{"compound": "LaPd2P2", "space_group": "I4/mmm", "method": "r2SCAN meta-GGA", "atomic volume [Å^3/atom]": 18}
{"compound": "VReO6", "space_group": "P1", "method": "r2SCAN meta-GGA", "remark": "without LO-TO splitting", "maximum zone-center phonon frequency (no LO-TO splitting) [1/cm]": 996}